Computed values

1. KCsCAs2 in C2/m, #12, superlattice with 2/2 periodicity: LDA (remark: doubtful: it includes the strain energy of another functional's geometry) E_form 0.12 eV per atom
2. ZnMg3Se2S2 in Cmm2, #35, superlattice with 1/1 periodicity: HSE03 absorption edge at α = 10 μm⁻¹ 4.448 eV, optical reflectance for 589 nm light 14.07 %, refractive index at 589 nm 2.200, k (589 nm) 0.000, refractive index at 193 nm 2.749, k (193 nm) 1.531